First-principles data

| crystal | symmetry | case | theory | remark | result |
|---|---|---|---|---|---|
| Pt-Ag-Cu-Al compound PtAgCu₈Al₂ | P1, triclinic | In_Ag, 1 out of 4 | DFT-PBEsol | - | substitution energy 0.05 eV |
| PtCuAg4 | C2/m | - | PET-OMAD-S (machine-learned potential) | - | polycrystalline transverse sound velocity 1.851 km/s; θ_D from elastic constants 249.1 K |
| La₆As₃TeSe₂ | P-1, triclinic | neutral V_La (next to 3 As, 1 Se and 2 Te), 36-atom supercell | DFT-HSE06 | - | N(E) within ~0.4 eV of E_F 0.289 states/eV per atom |
| BiInSb₂Te₆ | Pm, monoclinic | 2D form, 1-layer | r2SCAN+D3(BJ) | - | cleavage energy 0.33 J/m^2 |
| Ba₃In₂O₄S₂ | I4/mmm, tetragonal | neutral V_S, 33-atom supercell | r2SCAN+rVV10 | - | net μ_spin per cell 0.000 Bohr magnetons; largest atomic spin magnetic moment 0.000 Bohr magnetons |
| Pt-Pd-Cu compound Pt₅PdCu₆ | P2/m, monoclinic | Co_Pt (next to 8 Cu and 4 Pt), 1 out of 10 | DFT-PBEsol | - | substitution energy 0.74 eV |
| ordered ScAs₀.₅Sb₀.₅ | P4/mmm, tetragonal | (110) slab, 11.2 Å slab | DFT-r2SCAN | - | average nearest-neighbor distance ⟨d_NN⟩ 2.769 Å; slab thickness between the outermost nuclei 9.174 Å; shortest nearest-neighbor distance 2.641 Å |
| Rb2HgO2 | I4/mmm | (110) surface, 8.7 Å film | HSE12s+SOC | doubtful: it includes the strain energy of another functional's geometry | E_surf 0.16 J/m^2 |
| TaMoRuCo₂Rh₃ | Pm, monoclinic | - | DFT-PBEsol | - | volume per atom 13.2 A^3/atom |
| BaRu2O6 | Pbam | (100) surface, 6.0 Å film | DFT-PBEsol | - | E_surf 0.83 J/m^2 |
| WMoS₃Se | P2/m, monoclinic | - | rVV10 | - | volume per atom 19.3 A^3/atom |
| Au-Cu-Sn compound AuCuSn₂ | P-3m1, trigonal | neutral V_Sn (next to 6 Au), 36-atom supercell | DFT-r2SCAN | - | mean outward relaxation of the nearest neighbours around the defect -0.041 Å; maximum host-atom displacement 0.076 Å |
| Cs2Tl3Cl5 | C2/m | (100) surface, 6.7 Å film | DFT-r2SCAN | - | EA 1.63 eV |
| Ti-Ru compound Ti₂Ru | I4/mmm, tetragonal | (100) slab, 6.1 Å slab | r2SCAN+rVV10 | - | E_surf 2.94 J/m^2 |
| Rh-Pt-Ni-Al compound RhPt₂Ni₂Al₅ | P4/mmm, tetragonal | (110) slab, 4.2 Å slab | SOGGA | doubtful: it includes the strain energy of another functional's geometry | E_surf 1.88 J/m^2 |
| scandium bismuth selenide Sc₄BiSe₂ | P2₁/m, monoclinic | - | DFT-r2SCAN | - | N(E) within ~0.4 eV of E_F 0.620 states/eV per atom |